First-principles data

4H-SiC with SiO2 films on its polar faces (model 4), C atom (bonded to 3 C at 1.52 to 1.53 Å; 1.0 Å from the defect's centre; 1.2 Å into the 4H-SiC from the interface at the Si face (0001) of 4H-SiC) at a regular C-C bond with added F (charge +1; 0.2 Å into the 4H-SiC from the interface at the Si face (0001) of 4H-SiC) in a stack; DFT-HSE06 (remark: one small model of the interface; the passivant doesn't stay bonded at the defect; a bond of the stack has broken; the named bond stays whole, and another breaks); intrinsic-atomic-orbital (IAO) charge of C (ground state) 0.26 e